## AlCsSb4Sn2Ti9 (P-6m2)
r2SCAN+rVV10 results
computed band gap E_g: 0.00 eV

## CuSiTi (I4/mmm)
r²SCAN results
computed band gap E_g: 0.00 eV